Calculated properties

Q: What does HSE06 give for orthorhombic Li$_{3}$SbS$_{4}$ (Pmn2$_{1}$, orthorhombic)?
A: The calculated direct gap E$_{g}$^dir is 3.42 eV.

Task: estimate the r²SCAN+U+rVV10 result for tetragonal rubidium manganese chloride Rb$_{2}$MnCl$_{5}$ (P4/mmm, tetragonal).
Answer: calculated direct gap E$_{g}$^dir 1.21 eV

Task: estimate the r2SCAN result for hexagonal sodium gallium germanide NaGaGe (P6$_{3}$/mmc, hexagonal).
Answer: calculated direct gap E$_{g}$^dir 0.80 eV

Task: estimate the HSE06 result for tetragonal strontium titanium oxide Sr$_{3}$TiO$_{5}$ (P4/mmm, tetragonal).
Answer: calculated direct gap E$_{g}$^dir 3.54 eV

Task: estimate the r2SCAN result for tetragonal cesium silver fluoride Cs$_{2}$AgF$_{5}$ (P4/mmm, tetragonal).
Answer: calculated direct gap E$_{g}$^dir 0.38 eV

Task: estimate the HSE06 result for Cs2NaAs7 (P21).
Answer: calculated direct gap E$_{g}$^dir 2.15 eV

Q: What does HSE06 give for hexagonal cesium niobium chloride CsNbCl$_{6}$ (P6$_{3}$mc, hexagonal)?
A: The calculated direct gap E$_{g}$^dir is 3.37 eV.

Q: What does r²SCAN+D3 give for ScAl2SbTe6 (Pm)?
A: The calculated direct gap E$_{g}$^dir is 0.93 eV.

Task: estimate the HSE06 result for beta-PtI$_{2}$.
Answer: calculated direct gap E$_{g}$^dir 2.01 eV

Task: estimate the HSE06 result for trigonal Lu$_{2}$CI$_{2}$ (P-3m1, trigonal).
Answer: calculated direct gap E$_{g}$^dir 1.79 eV

Q: What does HSE06 give for trigonal calcium iridium phosphide CaIr$_{2}$P$_{2}$ (P3$_{2}$21, trigonal)?
A: The calculated direct gap E$_{g}$^dir is 0.73 eV.

Task: estimate the HSE06 result for cubic lithium thallium fluoride LiTl$_{3}$F$_{6}$ (Fm-3m, cubic).
Answer: calculated direct gap E$_{g}$^dir 4.52 eV and density 7.67 g cm⁻³